Computed values

LDA on r2SCAN geometries gives 1/6[11-2](111) slip in cubic ZnS [F-43m, #216] (glide set, εxx = εyy = +2% with z along the slip-plane normal) (remark: not checked against measurements) an unstable stacking fault energy γ_usf with relaxation only normal to the slip plane of 804 mJ/m² and a generalized stacking fault energy (GSFE) at the end of the slip path, relaxed only normal to the fault plane of 22.6 mJ/m².
ωB97M-V//ωB97X-D3(BJ) gives the gas-phase dissociation Sn(O2CH)⁺ → Sn⁺ + O2CH (remark: not checked against measurements) an energy change on dissociation at 0 K of 4.32 eV.
PBEsol ΔSCF on r2SCAN+rVV10 geometries predicts that a Cl atom (bonded to Ge of the surface) of reacted SiCl4 (split into Cl3Si (on Ge) and Cl (on Ge)) on clean Ge(100)-p(2×2) surface with asymmetric dimers (surface concentration Γ = 0.78 nm⁻²) (remark: not checked against measurements; other products may be lower) has a Cl 2p3/2 XPS chemical shift referenced to the Cl atom bonded to Si in the free SiCl4 molecule of -3.64 eV.
DD-PBE0 on r2SCAN geometries gives an added Rh atom in hydrogenated amorphous silicon carbide with 42% H (SiC:H) (lowest-energy site per supercell, averaged over supercells) (remark: not checked against measurements; the glass is a bond-switching model; a charge between them is left out, as it didn't stay on the guest) a (+3/+1) charge transition level above the VBM of 0.09 eV.
DFT-r2SCAN gives SnO2 (P42/mnm) with Cl on 1.56% of the O sites (8.6×10²⁰ cm⁻³) (periodic array of neutral dopants, at the undoped r2SCAN lattice, site symmetry mm2, no spin-orbit coupling) (remark: the same calculation in HSE06 missed its lab check; another form is close in energy, and other methods may prefer it) a calculated bandgap shift of the undoped host with the same number of added electrons and a uniform compensating background of -0.005 eV, an increase in the absorption threshold energy on adding the same number of electrons to the undoped host in jellium of 1.276 eV, an electron optical effective mass (undoped host, same electron concentration, jellium background) of 0.376 mₑ and a Drude plasma frequency of the pristine host with the same electron concentration and a uniform compensating background of 1.78 eV.
DFT-HSE06 predicts that the B_O defect in wurtzite ZnO [P6_3mc, #186] (remark: this charge state isn't settled) has a closest boron–oxygen distance, charge state +3 of 1.38 Å and a distance of the B atom from the lattice site, charge +3 of 2.60 Å.
transition-state theory on r2SCAN+rVV10 predicts that the reaction Ru(tmm)(CO)3 → Ru(tmm)(CO)2* + CO* (Ru(tmm)(CO)3 = tricarbonyl(trimethylenemethane)ruthenium) at a full inhibitor layer of hexanethiol (bound by HexSH → C6H13S* + ½ H2; 5.7 per nm²), less one molecule per cell, on clean (0001) surface of ruthenium (surface cell area 1.57 nm², p = 10 Pa) (remark: not checked against measurements; from a constrained structure, not a true saddle; the inhibitors move aside, over an unknown barrier; the top may be a constrained point on the way into the layer; with estimated vibrations) has an Arrhenius activation energy of the surface reaction starting from the adsorbed state at 250 °C of 0.96 eV, a log10 of the pre-exponential factor for the reaction from the adsorbed state in s⁻¹ at 250 °C of 12.8, a log10 of the forward rate constant from the adsorbed state (s⁻¹) at 250 °C of 3.6, a log10 of the rate constant of the reverse reaction in s⁻¹ at 250 °C of -2.3 and a log10 of the reaction probability per impingement at T = 250 °C of -9.4.
scalar-relativistic MP2 gives a free pair of neutral chromium and molybdenum atoms (lowest state found, referenced to the free atoms) (remark: not checked against measurements) an E_int at R = 0.8 Å of 287.9 eV, an E_int at R = 0.9 Å of 161.2 eV, an E_int at R = 1 Å of 90.56 eV, an E_int at R = 1.1 Å of 49.07 eV and an E_int at R = 2 Å of -0.089 eV.
HSE06 ΔSCF on r2SCAN+rVV10 geometries gives a Si atom (in H2ISi; bonded to 2 H and I, and to O of the surface) of reacted SiH2I2 (split into H2ISi (on O and Zr) and I (on Zr)) on pristine (-111) facet of m-ZrO2 (surface concentration Γ = 0.75 nm⁻²) (remark: not checked against measurements; other products may be lower) a Si 2p3/2 binding energy minus that of Si coordinated by 2 H and 2 I in gas-phase SiH2I2 of -1.11 eV.
scalar-relativistic r2SCAN gives a free pair of neutral cobalt and bromine atoms (lowest state found, referenced to the free atoms) (remark: not checked against measurements; r2SCAN's free Co atom has a configuration that isn't the lowest in CCSD(T)) an E_int at R = 1.5 Å of 6.936 eV, an E_int at R = 1.6 Å of 2.746 eV, an E_int at R = 1.8 Å of -1.640 eV and an E_int at R = 2 Å of -3.205 eV.
DFT-r2SCAN gives Hf on In's site next to interstitial O in InGaZnO4 [P2/m] (with its cations ordered, in its lowest form at each charge) (remark: the supercell may bias an open shell's anisotropy; not checked against measurements) a change in formation energy per unit tensile biaxial strain in the (001) plane for charge state +2 with the Fermi level at the valence band maximum of 118 meV/% and a dE^f/dε under [100] uniaxial tension, charge state +2, EF = EV of -15 meV/%.
HSE06+D3(BJ)//r2SCAN+rVV10 gives Pd_2 on hydroxylated α-Al2O3(0001) (15.3 bridging OH nm⁻²) (lowest-energy geometry found, no chemical reaction with the support) (remark: the same calculation in r2SCAN+rVV10 missed its lab check) an Eb = (E_slab + n E_atom − E_cluster/slab)/n of 1.12 eV.
DD-r2SCAN predicts that interstitial Si in beta-Si3N4 [P63/m] (in its lowest form at each charge) (remark: not checked against measurements) has a relaxation volume in charge state +2 with the Fermi level at the valence band maximum of 4.4 Å3, a relaxation volume for q = +2, EF at the CBM of 8.9 Å3, a change in formation energy per unit tensile biaxial strain in the (001) plane for charge state +2 with the Fermi level at the valence band maximum of -225 meV/%, a lowest slope of formation energy vs. tensile strain among defect orientations, uniaxial stress along [100], charge +2, Fermi level at the valence band maximum of -76 meV/% and a max. dE_f/dε over orientations (uniaxial stress ∥ [100], tensile ε > 0, q = +2, EF = E_VBM) of -50 meV/%.
r2SCAN-D4//ωB97X-D3(BJ) gives gaseous Ti(NH3) (name: amminetitanium) (remark: not checked against measurements) an ionisation energy (vertical) of 4.94 eV and an adiabatic IE of 4.93 eV.
ωB97M-V/SMD//B3LYP-D4 with 12 explicit outer waters predicts that the aqueous half-reaction [VOCl2(H2O)3] + H⁺ + e⁻ ⇌ [VCl2(OH)(H2O)3] (remark: the method's mean absolute error on like measurements is 0.19 V) has a standard potential E° vs. SHE of 0.58 V.
B2GP-PLYP-D3(BJ)//ωB97X-D3(BJ) gives the gas-phase ion-pair formation e⁻ + MoCpH(CO) → MoCp(CO)⁺ + H⁻ + e⁻ (remark: not checked against measurements) a thermodynamic threshold energy at 0 K of 8.67 eV.